Calculated properties

uncovered (110) face of tungsten, N atom (in C6H17N3Si; bonded to 2 C and Si, and to W of the surface; N-C 1.47 to 1.48 Å, N-Si 1.85 Å, N-surface W 2.31 Å) of reacted SiH(NMe2)3 (split into C6H18N3Si (on W) and H (on W)), coverage = 0.88/nm2 by r2SCAN on r2SCAN+rVV10 geometries (remark: other products may be lower) -> Q_Bader of N (ground state) -1.49 e, Bader charge of N with the core hole (hole charge included) -1.31 e, Bader electron gain ΔN of the adsorbate in response to core ionization (overestimates the transferred charge) 0.61
an isolated pair of neutral Rb and In atoms, lowest electronic state found, head-on collision, by centre-of-mass energy by scalar-relativistic MP2 (remark: not checked against measurements) -> r_min(E = 1000 eV) 0.683 Å, r_min(E = 3000 eV) 0.4799 Å
initially bare Si(100), with buckled dimers (p(2×2)), after adsorbing 5.1 HCl per nm², removal of one surface atom as SiHCl(g), 1.18 nm² cell by rev-vdW-DF2//r2SCAN+rVV10 (remark: not checked against measurements; a rebuilt layer, which a real surface needn't reach; an upper bound) -> energy required for removal at the least strongly held site found, any ligands being taken from the surface 3.70 eV
clean (0001) facet of Ru, MoO2Cl2 adsorbed on a full inhibitor layer of 3-hexyne (bound by hexyne → C6H9* + ½ H2; 3.2 per nm²), 1.57 nm² supercell, gas pressure 10 Pa by transition-state theory on rev-vdW-DF2//r2SCAN+rVV10 (remark: not checked against measurements; with estimated vibrations) -> log10 of the equilibrium site occupancy (fraction of sites) by the intact molecule at 400 °C, neglecting reactions -9.2